Formula; System; Method; Remark; Integrated p spin density inside the atomic PAW sphere [electrons]
m-ZrO2; Zr-site La adjacent to Zr-site Al (LaZr–AlZr), charge -1, spin 1/2, about C1 symmetry, nucleus: O with 1 O at 2.12 Å and 3 Zr at 2.13 to 2.17 Å, 2.12 Å from the atom with the most spin; HSE06 hybrid DFT; this charge is never the stable one; 0.404
ferroelectric orthorhombic HfO2; Hf-site Sr adjacent to Hf-site Sr (SrHf–SrHf), charge -1, spin 1/2, about C1 symmetry, nucleus: O with 1 O at 2.06 Å and 4 Hf at 2.14 to 2.29 Å, 2.06 Å from the atom with the most spin; HSE06 hybrid DFT; the electron may be partly the host's own; 0.297